DFT results

We ran r²SCAN on an O atom (bonded to 1 In, 1 Ga and 1 Zn; 3.34 Å from the defect) at an O vacancy (charge 0; the missing O was bonded to 1 In, 1 Ga and 2 Zn; nearest metals Ga at 1.5 Å, In at 1.9 Å, Zn at 2.2 Å, Zn at 2.5 Å and In at 3.5 Å) in amorphous InGaZnO4 (cooled at 270 K/ps) (remark: not checked against measurements; a learned potential made the glass; with the core hole its sign may differ) and found that its initial-state chemical shift of the O 1s binding energy from its mean in the defect-free film is 0.55 eV and its O 1s BE shift (initial state only, same atom, defective minus pristine) is 0.19 eV.